First-principles data

## Co5Fe6Pd (Pmmm, orthorhombic)
DFT (PBEsol) results
computed energy band gap: 0.00 eV

## Ge3Si3N8 (Pm), +1.2% biaxial strain in the (100) plane
PBE+D3(BJ) results
computed energy band gap: 2.91 eV

## Sb2Te3, 2D sheet
DFT-LDA results
computed energy band gap: 0.73 eV

## MoTe4W, 2D sheet
optB86b-vdW results
computed energy band gap: 1.12 eV